{"compound": "In-Zn-O in the amorphous phase (In:Zn at. ratio 1:5)", "system": "Zn atom (bonded to 4 O at 1.94 to 2.02 Å) (the higher in coupling of 2 such), defect-free, quenched sample 4", "method": "DFT (r2SCAN)", "remark": "such values missed their lab check; a learned potential made the glass; the sign means little, as η is near 1", "⁶⁷Zn C_Q [MHz]": 21.9, "electric field gradient asymmetry parameter": 0.92}
{"compound": "Ga-Zn-O in the amorphous phase (Ga:Zn at. ratio 1:5)", "system": "Zn atom (bonded to 4 O; 2.63 Å from the defect) at interstitial H (charge -1; as a hydroxyl; nearest metals Ga at 2.2 Å, Ga at 2.5 Å, Zn at 2.6 Å, Zn at 2.6 Å and Zn at 2.9 Å)", "method": "DFT (r2SCAN)", "remark": "such values missed their lab check; a learned potential made the glass; it may ionize in a larger cell; metals trap two of the electrons, and in HSE06 such forms are almost never as stable as charge +1", "⁶⁷Zn C_Q [MHz]": 7.1, "electric field gradient asymmetry parameter": 0.40}
{"compound": "In-Zn-O in the amorphous phase (In:Zn at. ratio 1:2)", "system": "Zn atom (neighbours O at 1.95, 2.01, 2.18 and 2.44 Å; H at 1.63 Å; nearest metal Zn at 2.65 Å; 1.63 Å from the defect) at interstitial H (charge -1; as H on metal; nearest metals Zn at 1.6 Å, Zn at 1.7 Å, In at 2.8 Å, Zn at 2.8 Å and Zn at 3.3 Å)", "method": "DFT (r2SCAN)", "remark": "such values missed their lab check; a learned potential made the glass; usually not the lowest form at this charge", "⁶⁷Zn C_Q [MHz]": 29.6, "electric field gradient asymmetry parameter": 0.65}
{"compound": "amorphous Ga-Zn oxide (Ga:Zn = 1:1)", "system": "Zn atom (bonded to 4 O; 2.80 Å from the defect) at an O vacancy (charge +2; the missing O was bonded to 1 Ga and 3 Zn; nearest metals Ga at 2.2 Å, Zn at 2.7 Å, Zn at 2.8 Å, Zn at 2.8 Å and Zn at 3.1 Å)", "method": "LAK on r2SCAN geometries", "remark": "such values missed their lab check; a learned potential made the glass; includes a lasting rearrangement of the glass", "⁶⁷Zn C_Q [MHz]": -13.1}
{"compound": "Ga-Zn-O in the amorphous phase (Ga:Zn at. ratio 1:2)", "system": "Zn atom (bonded to 4 O; 3.97 Å from the defect) at interstitial H (charge -1; as a hydroxyl; nearest metals Zn at 2.4 Å, Zn at 2.5 Å, Ga at 2.6 Å, Zn at 2.7 Å and Ga at 3.2 Å)", "method": "HSE06 on r2SCAN geometries", "remark": "such values missed their lab check; a learned potential made the glass; the structure isn't a minimum in HSE06; metals trap two of the electrons, and in HSE06 such forms are almost never as stable as charge +1; includes a lasting rearrangement of the glass", "⁶⁷Zn C_Q [MHz]": 17.7}